DFT results

optB88-vdW//rev-vdW-DF2 gives H₂O/C54-TiSi₂(131) (Si/Ti-terminated, axis convention a < b < c) (remark: the same calculation in rev-vdW-DF2 missed its lab check on binding energies) a G_ads (harmonic), 10 Pa, 200 °C of -0.04 eV, a G_ads (harmonic), 10 Pa, 300 °C of 0.17 eV and a G_ads (harmonic), 10 Pa, 400 °C of 0.38 eV.
optB88-vdW//rev-vdW-DF2 gives MoOBr₃ adsorbed on the Mo(321) surface (remark: the same calculation in rev-vdW-DF2 missed its lab check on binding energies; some starts fell apart, so it may be short-lived) a G_ads (harmonic), 10 Pa, 200 °C of -5.19 eV, a G_ads (harmonic), 10 Pa, 300 °C of -4.88 eV and a G_ads (harmonic), 10 Pa, 400 °C of -4.58 eV.
r²SCAN+rVV10//rev-vdW-DF2 gives SiF2 adsorbed on Co/Si-terminated CoSi2(110) (remark: the same calculation in rev-vdW-DF2 missed its lab check on binding energies) a G_ads (harmonic), 10 Pa, 200 °C of -1.16 eV, a G_ads (harmonic), 10 Pa, 300 °C of -0.91 eV and a G_ads (harmonic), 10 Pa, 400 °C of -0.66 eV.
rev-vdW-DF2 gives CH₃CHCH₂/MoSi₂(101̄1) (hexagonal phase, Si termination) (remark: this method missed its lab check on binding energies) a G_ads (harmonic), 10 Pa, 200 °C of -0.04 eV, a G_ads (harmonic), 10 Pa, 300 °C of 0.23 eV and a G_ads (harmonic), 10 Pa, 400 °C of 0.51 eV.